Formula	Symmetry	System	Theory	Result
tetragonal Zn5Y4Ba	P4/mmm, #123	-	r²SCAN	L* value 77; CIELAB red-green coordinate a* 0.00; yellowness (b*) 1; metric chroma C*_ab 1
InGeMoO6	P42nm	-	r2SCAN+U	mean atomic volume 11.0 A^3/atom
monoclinic Cu2AgK2Cl6	C2/m, #12	-	r2SCAN+U+rVV10	average Bader charge of K 0.88 e; average Bader charge of Ag 0.75 e; average Bader charge of Cu 0.64 e; average Bader charge of Cl -0.63 e
C14H10BrNO2	P-1	-	r2SCAN with spin–orbit coupling	magnitude of the valence-band spin splitting 0.00 meV; coefficient α of the SOC-induced valence-band spin splitting 0.00 eV Å; conduction-band spin splitting 0.00 meV; SOC-induced spin-splitting parameter α (conduction band) 0.00 eV Å
Cs2SrNpO6	Fm-3m	-	r²SCAN	real part of the relative permittivity at 633 nm 4.5; imaginary part of the dielectric function at 633 nm 0.54
triclinic InCd2CsBr8	P-1, #2	-	r2SCAN+rVV10	In 5p orbital occupancy per atom 1.5; Br 4p orbital occupancy per atom 5.5; occupied Br 4p band center relative to the valence band maximum -1.41 eV
tetragonal GaZrY2N	P4/mmm, #123	-	r²SCAN	ΔE_f -1.04 eV per atom
rhombohedral MoMnF6	R-3, #148	-	r2SCAN+U	hole effective mass m_h* in the (001) plane 4.9 m_e; m_h* along c 4.9 m_e
orthorhombic SnPt2Sr2	Immm, #71	-	r²SCAN	reflectance at a wavelength of 450 nm 46 %; reflectance at a wavelength of 550 nm 46 %; reflectance at a wavelength of 633 nm 51 %; reflectance at a wavelength of 650 nm 53 %
monoclinic BeZnTe2	Cm, #8	-	r2SCAN+rVV10	conduction-band density-of-states effective mass 1.7 m_e; effective density of states in the conduction band at 300 K 5.3e+19 cm⁻³; energy difference between the first and second conduction bands 0.02 eV; hole effective mass m_h* 0.40 m_e; valence-band density-of-states effective mass 0.65 m_e; valence-band effective DOS at 300 K 1.3e+19 cm⁻³
YIn8	I4/mmm	-	r²SCAN	hyperbolic bandwidth 0.00 eV; average interband ε₂ between 800 and 2500 nm 103
orthorhombic NiBaSi2	Pmmn, #59	-	r²SCAN	Im ε_inter at ħω = 0.5 eV 28; Im ε_inter at ħω = 0.75 eV 14; Im ε_inter at ħω = 1 eV 9.8; Im ε_inter at ħω = 1.25 eV 10; Im ε_inter at ħω = 1.5 eV 9.9; Im ε_inter at ħω = 2 eV 14
tetragonal RuLaAsF	P4/nmm, #129	99Ru Mössbauer spectrum	r²SCAN	ruthenium isomer shift referenced to metallic ruthenium -0.50 mm/s; e²qQ for Ru 0.14 mm/s; main component V_zz of the EFG tensor at Ru 1.77 ×10²¹ V/m²; (V_xx − V_yy)/V_zz at the Ru site 0.00
triclinic PdSe2S4Br2	P-1, #2	-	r2SCAN+rVV10 shifted to the HSE06 gap	theoretical E_onset − E_g 0.21 eV; lowest photon energy with direct absorption coefficient α_dir ≥ 10 μm⁻¹ 2.89 eV; direct optical absorption coefficient α at λ = 589 nm 0.00 per μm; theoretical maximum power conversion efficiency of a 0.5 μm thick solar cell from direct absorption 15.7 %
trigonal SiTe	P-3m1, #164	-	r2SCAN+rVV10	λ at the reflectance dip 410 nm; reflectivity at the dip wavelength 42 %
rhombohedral Pt3Ba	R-3m, #166	-	r²SCAN	hyperbolic bandwidth 1.22 eV; average interband ε₂ between 800 and 2500 nm 18
tetragonal CdVCe2As2O2	P-4m2, #115	-	r²SCAN	O 2p orbital occupancy per atom 4.7; band center ε_2p − E_F of occupied O states -4.87 eV
orthorhombic Al2MgSc	Cmcm, #63	-	r²SCAN	intraband plasma frequency 4.31 eV; Fermi-surface rms average of v_F 6.54 ×10⁵ m/s; interconnect figure of merit ρλ 18.5 ×10⁻¹⁶ Ω m²; minimum unscreened plasma frequency 4.04 eV; maximum Drude plasma frequency 4.57 eV; resistivity–mean free path product along the best axis 17.5 ×10⁻¹⁶ Ω m²
hexagonal Pd2CaB	P6_222, #180	-	r²SCAN	bare Drude plasma energy 3.34 eV; smallest eigenvalue of the unscreened plasma frequency tensor 2.96 eV; energy of the lowest plasmon mode 10.92 eV; localised surface plasmon Q factor (−ε_1/ε_2) for 633 nm light 0.45; absorptance averaged over the solar spectrum in the opaque limit 42 %; daylight transmission at 10 nm thickness 38 %
tetragonal AgNi9Ta2	P4/mmm, #123	-	r²SCAN	density of states at the Fermi energy 0.26 per eV per atom
monoclinic K2IF7	C2/c, #15	-	r²SCAN	abs(C_Q) for I 104 MHz; highest nuclear quadrupole resonance frequency of iodine 28.7 MHz
trigonal PuMgRbCl6	P-31c, #163	-	r2SCAN+U	ΔE_f -2.31 eV per atom
orthorhombic PdLa2Si3	Fmmm, #69	-	r²SCAN	Im ε_inter at ħω = 0.5 eV 23; Im ε_inter at ħω = 0.75 eV 25; Im ε_inter at ħω = 1 eV 18; Im ε_inter at ħω = 1.25 eV 16; Im ε_inter at ħω = 1.5 eV 19; Im ε_inter at ħω = 2 eV 18
orthorhombic SnCaRa	Pnma, #62	119Sn Mössbauer spectrum	r²SCAN	Sn Mössbauer isomer shift with respect to CaSnO3 or SnO2 1.82 mm/s; Sn quadrupole splitting -0.24 mm/s; main component V_zz of the EFG tensor at Sn 2.77 ×10²¹ V/m²; (V_xx − V_yy)/V_zz at the Sn site 0.39
Ca3La2Sb3O14	C2/m	-	r²SCAN	nearest-neighbour Sb–O distance 1.94 Å; nearest-neighbour Ca–O distance 2.24 Å; nearest-neighbour La–O distance 2.33 Å
monoclinic Th4GeTe4	C2/m, #12	-	r2SCAN+rVV10	bare Drude plasma energy 2.29 eV; smallest eigenvalue of the unscreened plasma frequency tensor 1.16 eV; energy of the lowest plasmon mode 15.52 eV; absorptance averaged over the solar spectrum in the opaque limit 60 %; daylight transmission at 10 nm thickness 58 %; hyperbolic bandwidth 0.22 eV
triclinic C10H11N3O5	P-1, #2	-	r2SCAN+rVV10	mean atomic volume 9.0 A^3/atom
hexagonal Fe2Cs3F9	P6_3/mmc, #194	-	r2SCAN+U	Pugh's ratio B/G 2.04; longitudinal elastic wave velocity (v_l) 3.04 km/s; shear wave velocity 1.65 km/s; mean acoustic wave velocity 1.85 km/s; Debye temperature (Θ_D) 208 K; κ_min 0.51 W/mK
triclinic WCaSrBaO6	P-1, #2	-	r²SCAN	E_hull 14 meV/atom; cohesive energy per atom 6.14 eV per atom; crystal density 6.29 g/cm^3; formation energy per atom including spin-orbit coupling -3.046 eV per atom
orthorhombic AuPdRhPu	Pmmm, #47	-	r²SCAN	magnetization M 0.00 μB/atom
monoclinic Zn2AuAg3	C2/m, #12	-	r²SCAN	mean atomic volume 16.6 A^3/atom
monoclinic Ni3CaSi2	C2/m, #12	-	r²SCAN	main component V_zz of the EFG tensor at Ca -1.28 ×10²¹ V/m²; (V_xx − V_yy)/V_zz at the Ca site 0.55; abs(C_Q) for Ca 1.26 MHz; highest nuclear quadrupole resonance frequency of calcium 0.261 MHz